## CH3CHI on Ru(0001) with 5.9 preadsorbed CH3 per nm², slab cell with a surface area of 1.02 nm²
optB88-vdW//rev-vdW-DF2 results
remark: the same calculation in rev-vdW-DF2 missed its lab check on clean surfaces; an adsorbed state may be short-lived
E_form (ref. CH4(g), HI(g), H2(g)): 0.96 eV
weakening of adsorption relative to the clean surface (positive if weaker): -1.04 eV

## amorphous oxide of Ga and Zn in the atomic ratio 1:2, H atom (neighbours Zn at 1.64 Å (which has 2 O), Zn at 1.82 Å (3 O); nearest O at 2.62 and 2.69 Å) at an O vacancy holding one H (charge 0; as H on metal; the missing O was bonded to 4 Zn; nearest metals Zn at 1.5 Å, Zn at 1.6 Å, Zn at 1.8 Å, Zn at 2.4 Å and Zn at 3.5 Å)
LAK on r2SCAN geometries results
remark: a learned potential made the glass; this form is never the stable one in HSE06
site-projected s spin magnetisation (PAW sphere): 0.068 electrons

## CaF2 [Fm-3m], O on F's site next to O on F's site, in its lowest form at each charge
HSE06 results
remark: not checked against measurements
hydrostatic strain-induced shift in formation energy for charge state q = 0 at ΔV/V = -1.5%: 25 meV
hydrostatic strain-induced shift in formation energy for charge state q = 0 at ΔV/V = +1.5%: -32 meV
change in defect formation energy at -2% biaxial strain in the (001) plane, most favorable orientation, charge state 0: -70 meV
change in defect formation energy at +2% biaxial strain in the (001) plane, most favorable orientation, charge state 0: -251 meV
change in defect formation energy at -1% strain under uniaxial stress along [110] for charge state 0, most favorable orientation: -6 meV
change in defect formation energy at +1% strain under uniaxial stress along [110] for charge state 0, most favorable orientation: -64 meV

## NiSi [Pnma], Be migration by the vacancy mechanism, on Si's site, paired with a vacancy of Si, axes b < a < c
RPBE on r2SCAN geometries results
remark: not checked against measurements
vacancy–solute binding energy, positive for attraction: -0.15 eV

## amorphous Hf2Si2O5N2, reaction Si-O + HCl → Si-Cl + H-O of one molecule with one Si-O bond, at one 1.6 Å bond picked for a low transition state and for a low product, with the attacked Si bonded to 3 O and 1 N, and the leaving O to 1 Si and 1 Hf at an angle of 137° to the bond
r2SCAN+rVV10 results
remark: barely checked against measurements; a learned potential made the glass; probably about 0.2 eV too low, to judge by coupled cluster on molecules; the search is unsure in glasses with a metal; the attacked bond doesn't fully break; a higher saddle may lie on the way
transition-state energy relative to the gas-phase molecule and pristine glass: 0.52 eV

## amorphous Ga-Zn oxide (Ga:Zn = 2:1), O atom (neighbours Ga at 1.89 Å (which has 5 O), Zn at 1.91 Å (4 O), Ga at 1.92 Å (5 O); 3.2 Å from the defect) at interstitial H (charge -1; as H on metal; nearest metals Ga at 1.6 Å, Zn at 1.8 Å, Ga at 3.0 Å, Ga at 3.1 Å and Ga at 3.2 Å)
HSE06 on r2SCAN geometries results
remark: such values missed their lab check; a learned potential made the glass; usually not the lowest form at this charge; includes a lasting rearrangement of the glass
¹⁷O quadrupole coupling C_Q (eQV_zz/h): 4.63 MHz
quadrupolar asymmetry: 0.24

## monolayer of WSe2, one impact of a neutral 5 eV H atom, incident along the normal, on a line that passes 0.51 Å from Se at the top and 1.48 Å from W 1.7 Å below the top, slab at 0 K, depths below the host's highest atom, negative above it
r2SCAN molecular dynamics results
remark: one trajectory, not a mean
projectile depth after 11.4 fs: -1.12 angstrom
projectile depth after 13.5 fs: -1.34 angstrom
projectile depth after 17.6 fs: -1.79 angstrom
projectile depth after 21.7 fs: -2.27 angstrom
projectile depth after 25.8 fs: -2.74 angstrom
projectile depth after 29.9 fs: -3.20 angstrom

## tetragonal rutile SnO2, nickel on the tin site, charge -1, spin 3/2, about D2h symmetry, nucleus: Sn with 6 O at 2.06 to 2.07 Å, 5.74 Å from the atom with the most spin, mean of 8 alike
r2SCAN on HSE06 geometries results
remark: the ground state is unsure
Voronoi spin population of the atom: 0.000 electrons

## V_Si near the HfO2/Si(001) interface, depth 3.1 Å in the Si, upper (001) face against HfO2, interface 1
HISS results
remark: one site in one model; a metastable level in HSE06; the same calculation in HSE06 missed its lab check
thermodynamic charge-state transition energy (-1/-2) from the top of the silicon valence band: 1.34 eV

## a 4-atom Ru cluster on α-cristobalite SiO2(101) with 2.4 OSiMe3 and 2.4 OH per nm², lowest flat-lying form
r2SCAN+rVV10 results
remark: may include a change of the surface itself; an atom lies within the surface; the flat form isn't level
r_min(Ru-Ru) within the cluster: 2.22 angstrom
closest contact with a surface H atom: 2.06 angstrom
Q_Bader of the cluster: 0.19 e
net Hirshfeld spin moment of the cluster: 0.0 μB
cluster–substrate binding energy excluding the relaxation of the detached cluster (positive = bound): 2.23 eV

## amorphous In-Ga-Zn oxide (In:Ga:Zn = 1:4:1), O atom (bonded to 1 In and 2 Ga at 1.86 to 2.19 Å), defect-free, quenched sample 7
r2SCAN results
remark: such values missed their lab check; a learned potential made the glass
¹⁷O quadrupole coupling C_Q (eQV_zz/h): -2.63 MHz
quadrupolar asymmetry: 0.86

## clean 2×1-reconstructed diamond(001), neutral P atom on C's site, in-plane supercell area 1.01 nm²
r2SCAN+rVV10 results
remark: a carrier lies partly on the slab's underside; includes a rearrangement of the surface; the reference's carrier lies at the surface, so it depends on that one's depth
Bader charge of the P atom in the top atomic layer: 1.49 e